Calculations on HfS₃Se₃Zr in Pm, #6 with derived from perturbation theory for the dielectric response (r2SCAN) yield a Δn (in-plane) of 0.377. With derived from perturbation theory for the dielectric response (r2SCAN), we obtain for TiP2O6F2 in P-3m1 a Δn (in-plane) of 0.000. With derived from perturbation theory for the dielectric response (r2SCAN), we obtain for CI₃MgNS in Pmn2₁, #31 a Δn (in-plane) of 0.994. With derived from perturbation theory for the dielectric response (r2SCAN), we obtain for P₂S₂Se in C2, #5 a Δn (in-plane) of 0.310.